Computed values

r2SCAN+rVV10 gives a short-circuited Pt(111)/Hf0.5Zr0.5O2(111)/Pt(111) capacitor with the film in the ferroelectric Pca2_1 phase (6 cation planes thick, ordered alloy, fcc Pt strained to fit the film, abrupt single-domain model, polarization counted from cubic fluorite, with Y in place of all the outermost cations and 1/2 O removed for each outermost cation at its top interface, polarized toward the top interface, at the interface that the polarization points away from) (remark: not checked against measurements; an electrode reconstructed) an areal density of contacts from the film's O to the electrode's Pt of 6.6 per nm², a shortest length of contacts from the film's O to the electrode's Pt of 2.01 Å, a mean length of contacts from the film's O to the electrode's Pt of 2.11 Å, an areal density of contacts from the film's Hf to the electrode's Pt of 13.3 per nm², a shortest length of contacts from the film's Hf to the electrode's Pt of 3.07 Å and a mean length of contacts from the film's Hf to the electrode's Pt of 3.45 Å.